Simulation summary

Within r2SCAN, (10-10) cleavage of LiNbO3 [R3c, #161] (LiNbO3-type structure, a corrugated cut whose sides interlock by 0.24 Å, with O outermost on one side and Li and O on the other) (remark: on a k-mesh that may miss the band edges) is found to have a calculated band gap at a rigid opening of 1.05 Å of 1.16 eV, a calculated band gap at a rigid opening of 1.4 Å of 0.56 eV, a calculated band gap at a rigid opening of 1.9 Å of 0.17 eV, a calculated band gap at a rigid opening of 2.6 Å of 0.10 eV and a calculated band gap at a rigid opening of 3.6 Å of 0.06 eV.
Ba incorporated on the Zr sublattice (BaZr) in monoclinic ZrO2 [P21/c, #14] (net spin 1 μB at charge -1 and 0 μB at charge -2) was studied in HSE06 (remark: one charge is never the lowest (negative U)), where its (1−/2−) level relative to the valence band maximum equals 1.48 eV and its (1−/2−) level's depth below the conduction band minimum equals 3.81 eV.
Within r2SCAN ΔSCF, the Cu-Ba pair (Cu_i–Ba_Hf) in monoclinic HfO2 (charge -1, atom: Cu with 4 O at 1.96 to 2.09 Å and 3 Hf at 2.50 to 2.80 Å, part of the defect) (remark: such values missed their lab check, which had only other elements) is found to have a ΔE_B(Cu 2p) relative to Cu_Hf (q = -3) of 2.62 eV, a Cu 2p initial-state CLS vs. Cu_Hf (q = -3) of 2.91 eV and a final-state contribution to the Cu 2p core-level shift relative to Cu on the Hf site in charge state -3 of -0.29 eV.
the aqueous cleavage of the Si-N bond of Si(OH)3-NHSi(NH2)3 (a cluster model of silicon nitride) by HF2⁻ (3 further explicit waters, etchant at 1 mol/L, associative path) was studied in LC-ωPBE-D3(BJ)/SMD//B3LYP-D4 (remark: this method missed its lab check; the vibrations don't confirm a saddle), where its Gibbs energy of the Si–N cleavage transition state (TS2) at 25 °C measured from the reactants at infinite separation equals 16.6 kJ mol⁻¹.
Within RPBE, isolated Mn(ads) at step B (triangular microfacet) of Ru(0001) is found to have an energy at the lower step edge relative to the terrace of -0.455 eV.
a single Cl-for-O substitution in an amorphous oxide with cation composition In:Ga:Zn = 4:2:3 (at an O site originally bonded to In at 2.10 Å, In at 2.11 Å, In at 2.18 Å, Fermi level at the conduction band minimum, against ½Cl2 and ½O2) was studied in DD-PBE0 (remark: a learned potential made the glass; not checked against measurements; one site in one model; may include the glass's own relaxation), where its formation energy of the defect in the -1 charge state equals 2.30 eV.
the gas-phase dissociative electron attachment e⁻ + InCl2(hmds) → InCl2⁻ + hmds (hmds: bis(trimethylsilyl)amido) was studied in r2SCAN-D4//ωB97X-D3(BJ) (remark: not checked against measurements), where its thermodynamic threshold energy at 0 K equals -0.14 eV.
crystalline InGaZnO4 (R3m) at a substitutional As doping level of 1.4×10²¹/cm³ (Ga-site fraction 11.1%) (crystal with Ga and Zn in separate layers, periodic array of neutral dopants, at the undoped r2SCAN lattice, site symmetry m, no spin-orbit coupling) was studied in HSE06 on r2SCAN geometries (remark: not checked against measurements; another form is close in energy, and other methods may prefer it), where its calculated energy gap between the highest occupied and lowest unoccupied bands of the doped cell on the k-point mesh equals 1.799 eV.
The open step along [11-2] on the (111) surface of CoSi2 (fluorite structure, unreconstructed, terrace ending in a whole Si-Co-Si layer, one layer high, from the vicinal (597) surface with terraces 13.2 Å wide, third lowest-energy edge termination in PBEsol at midway chemical potentials, whose least coordinated atom is Co with 4 neighbours, with 1 fewer Si atom per period than the crystal and its terraces would have) was studied in LDA on rescaled PBEsol geometries (remark: such dipoles came out smaller than the few measured ones), where its step-induced dipole moment μ per edge repeat (μ > 0 lowers the work function) equals 0.659 D.
Within r2SCAN, an In atom (with a share of the trapped electrons; neighbours O at 2.22, 2.24, 2.25 and 2.31 Å; nearest metal Ga at 2.75 Å; 1.69 Å from the defect) at an O vacancy holding one H (charge -1; as H on metal; the missing O was bonded to 1 In and 2 Ga; nearest metals Ga at 1.6 Å, In at 1.7 Å, Ga at 2.1 Å, Ga at 3.2 Å and Ga at 3.8 Å) in indium gallium oxide (amorphous, 1 In per 2 Ga) (remark: a learned potential made the glass; metals trap two of the electrons, and in HSE06 such forms are almost never as stable as charge +1) is found to have an increase in s-electron count within the atomic sphere relative to the same atom without the defect of 0.16.
Within RPBE, a threefold-coordinated Si atom with one dangling bond and three C neighbours, near the interface between SiO2 and 4H-SiC(11-20) (0.8 Å into the 4H-SiC from interface 1, total charge 0, reaction: Si-H + HF → Si-F + H2) (remark: one path at one site in one model; not checked against measurements) is found to have a reactant-state energy measured from the neutral passivated site and a gas-phase HF molecule at infinite separation of 0.36 eV, a transition-state energy relative to the isolated neutral passivated site and gas-phase HF of 2.23 eV, a final-state energy minus the summed energies of the separate neutral passivated site and gas-phase HF molecule of 1.01 eV and a reaction energy for infinitely separated reactants and products of -0.88 eV.
the reaction of RhH(PF3)4 with HCl to form RhCl(PF3)4 and H2 in the gas phase was studied in ωB97X-D3(BJ), where its new Rh–Cl bond length in the first product equals 2.37 Å, its BO_Mayer(Rh–Cl) of the new bond in product 1 equals 0.80, its Hirshfeld charge q(Rh) in the first product equals 0.02 e, its r(H-H) for the newly formed bond in product 2 equals 0.76 Å and its MBO of the newly formed H–H bond in the second product equals 1.00.
Within harmonic transition-state theory on rev-vdW-DF2, the reaction Mo(PhEt)2* → Mo(cyclo[C(CHCH3)CHCHCHCHCH])(PhEt)* + H* on Mo(321) precovered with 7.8 O per nm² (1.67 nm² cell, PhEt: ethylbenzene) (remark: this method missed its lab check on clean surfaces' barriers; a pose with a barely broken bond is lower; an adsorbate's ring lies on the surface, and has nearly left its metal; an adsorbed state may be short-lived; may be too fast, as any rise to the separated fragments isn't counted) is found to have a log10(k_f/s⁻¹) at 200 °C of 7.9, a log10(k_f/s⁻¹) at 300 °C of 8.7 and a log10(k_f/s⁻¹) at 400 °C of 9.2.
diffusion of the pair of substitutional S and a vacancy on Ru sites along the coincidence interface of RuAl(110) with Ti(0001) (matched at 10:18 surface cells, rotated by 5.3°, Ti strained by -2.2% and -4.2%) was studied in r2SCAN (remark: this method missed its lab check; an idealized interface; metastable, as the host can rebuild around the defect; the defect's lowest form includes an antisite, and might come apart), where its ΔE_seg (reference: same defect in bulk RuAl, negative = segregation favored) equals -1.06 eV.
Within optB88-vdW on rev-vdW-DF2 geometries, an ordered monolayer of the alkyne C14H26 (R-C≡CH → RCC* + ½ H2, R = dodecyl) on clean Au(111) (3.92 molecules per nm², 2 per cell) (remark: this kind of calculation missed its lab check; such changes were mostly too negative; noisy by about 0.05 eV; without the herringbone reconstruction) is found to have a work function shift ΔΦ on coating of -1.91 eV.
Within optB88-vdW//rev-vdW-DF2, (CH3)3CNH2 adsorbed on Rh(111) precovered with 1.9 (EtCp) per nm² (1.57 nm² cell) (remark: the same calculation in rev-vdW-DF2 missed its lab check on clean surfaces; the clean surface's cell may differ in width) is found to have an adsorption energy relative to that on the clean surface (positive = destabilized) of 0.21 eV.
an N vacancy with added O near the interface of Si3N4 on Si(001) (0.3 Å into the amorphous Si3N4 from interface 1) was studied in r2SCAN (remark: one site in one model; the defect moves or rebonds away from this site; includes a wider rearrangement of the stack; not checked against measurements), where its O binding energy at fixed charge state q = -1 (free-atom reference, positive = bound) equals 7.42 eV.
Within DLPNO-CCSD(T)/CBS//B3LYP-D4 plus ωB97M-V/SMD solvation, the aqueous cleavage of the Si-O bond of Si(OH)F2-OH by HF2⁻ with NH4⁺ (3 further explicit waters, etchant at 1 mol/L, its parts already together, associative path) (remark: this method missed its lab check; the change with temperature is unreliable) is found to have a log10(k_Eyring/s⁻¹) per bond at 80 °C with 1 mol/L pre-associated etchant of 6.9.
Within PBEsol, KTaO3 (perovskite) ((110) film at -2% biaxial strain, space group Amm2, pseudocubic axes a ≤ b) (remark: the same calculation in r2SCAN+rVV10 missed its lab check; functionals disagree on whether it's polar; the cell is polar, so this may be a frozen ferroelectric's response; r2SCAN+rVV10 missed a lab check of how strain shifts anatase's soft mode; the soft mode is very sensitive to the pseudopotentials) is found to have a soft-mode frequency (E ∥ a) of 33 1/cm, a wavenumber of the soft transverse optical phonon polarised along b of 33 1/cm, a soft TO mode frequency for E ∥ c of 165 1/cm, a soft-mode fraction of the ionic dielectric tensor component ε_ion,aa of 0.81, a soft-mode fraction of the ionic dielectric tensor component ε_ion,bb of 0.81 and a Δε_soft/ε_ion along c of 0.42.
The band of the La-O stretch of O bonded to Hf and three La (mixed with the La-O stretch of OH bonded to three La; the lower in wavenumber of 2 such; one mode per cell) at the reacting site after the step O-H* + O-HfCl3* → (O)2HfCl2* + HCl (earlier: HfCl4 binds at O-H and loses Cl as HCl) on hydroxylated hexagonal La2O3(0001) with 10.0 × 10¹⁴ OH per cm² (1.2 nm² cell) was studied in r2SCAN+rVV10 (remark: such values missed their lab check in r2SCAN+rVV10; one of several forms of this termination; the product may have lower forms; less sure, as it couples to atoms that were held), where its harmonic frequency equals 300 1/cm and its harmonic wavenumber after deuteration (H → D) equals 293 1/cm.
Within HSE06, hydrogen interstitial close to the amorphous La2O3/amorphous HfO2 interface (5.3 Å into the amorphous La2O3 from interface 2, bonded to 1 La + 1 O at charge +1, bonded to 3 La at charge -1) (remark: one site in one model; a metastable level; includes a wider rearrangement of the stack; the H stays a proton, with its electrons on the stack's own atoms; this method missed its lab check) is found to have a thermodynamic charge-state transition energy (+1/0) measured from the valence band top of amorphous La2O3 of 3.97 eV, a CTL (+1/0) depth below the a-La2O3 CBM of 0.75 eV, a thermodynamic charge-state transition energy (+1/0) measured from the valence band top of amorphous HfO2 of 4.68 eV, a CTL (+1/0) depth below the a-HfO2 CBM of 0.87 eV, a thermodynamic charge-state transition energy (0/-1) measured from the valence band top of amorphous La2O3 of 1.93 eV and a CTL (0/-1) depth below the a-La2O3 CBM of 2.80 eV.
Within r2SCAN, In on Zn's site in ZnTe [F-43m] (charge +1) is found to have an In–Te distance to the 4 nearest Te neighbors of 2.80 Å and an In–Te bond-stretching force constant (4 nearest Te neighbours) of 5.0 eV/Å².
An O atom (bonded to 3 In and 1 Zn at 2.04 to 2.26 Å) in amorphous indium gallium zinc oxide with an atomic ratio of In:Ga:Zn = 2:1:1 (defect-free, quenched sample 8) was studied in LAK on r2SCAN geometries (remark: such values missed their lab check; a learned potential made the glass), where its ¹⁷O quadrupolar coupling constant C_Q equals -3.31 MHz.
An ordered monolayer of the phosphonic acid C12H11O3P (R-PO(OH)2 → RPO3H* + H*, R = biphenyl-4-yl, H* on a surface anion) on bare wurtzite ZnO(10-10) (2.39 molecules per nm², 2 per cell) was studied in rev-vdW-DF2 (remark: not checked against measurements; protons moved, so the layer isn't quite the equation's product), where its monolayer formation energy per molecule from the uncoated substrate and the vapor (negative values favorable) equals -3.77 eV and its grafting energy per unit area from the vapour onto the ungrafted surface (negative = favourable) equals -9.0 eV/nm².